Simulation summary

HSE12s+SOC run on MgVGe in P4/nmm, no. 129, at 4 GPa finished: cell volume per atom = 15.9 Å³ per atom
TM run on Hf3RuZn2 in P4/mmm finished: enthalpy of formation = -0.41 eV atom⁻¹
AFQMC run on SnSeS in I2₁2₁2₁, no. 24 finished: crystal binding energy relative to isolated atoms = 3.412 eV atom⁻¹
HSE06 run on KNbS₃ in Amm2, no. 38 finished: computed E_gap = 0.42 eV
WC run on Pb₅Si₃ in Cm, no. 8 finished: cell volume per atom = 32.9 Å³ per atom
AM05 run on wurtzite magnesium telluride, +1.5% shear strain between [11-20] and [0001] finished: computed minimum vertical band gap = 2.416 eV [measured: unstrained MgTe (β, wurtzite, P63mc): band gap 3.49 eV (direct)]
r²SCAN run on AgMgBO₃ in P1̄, no. 2 finished: enthalpy of formation = -2.12 eV atom⁻¹
EAM (force field) run on Pt₂AuCu in P4/mmm, no. 123, on the lattice of Ni2AuCu finished: lowest optical phonon frequency at Γ (imaginary shown as negative) = 113.6 1/cm
r²SCAN run on Lu₃ScN₂O₃ in Cm, no. 8 finished: enthalpy of formation = -2.85 eV atom⁻¹
PET-MAD-S 1.6 (machine-learned potential) run on YAg₂In₄ in P4/mmm, no. 123 finished: enthalpy of formation = -0.29 eV atom⁻¹
MACE-MPA-0 (machine-learned potential) run on Ta₂CuAl₃ in R3̄m, no. 166 finished: cell volume per atom = 15.0 Å³ per atom
PBEsol run on 2H-gallium monophosphide, +2.4% biaxial strain in the (10-10) plane finished: ΔE vs. the undeformed cell = 12.12 meV/atom, average in-plane normal stress (+ tensile, − compressive) = 4.136 GPa
SCAN run on NiAlAs in F4̄3m, no. 216 finished: enthalpy of formation = -0.52 eV atom⁻¹
r²SCAN+D3(BJ)-ATM run on Ba₂Ta₂O₇ in Imma, no. 74, +3.6% shear strain between [001] and [010] (remark: without LO-TO splitting) finished: highest Γ-point phonon frequency = 871 1/cm
HSE06 run on Hf2AlO in P63/mmc, on the lattice of Ti2AlO finished: D(E) averaged from about 0.2 eV below to about 0.2 eV above EF = 0.290 states/eV per atom
r²SCAN run on Ti₂MoAl₃ in Cmmm, no. 65 finished: room-temperature resistivity = 22.0 μΩ-cm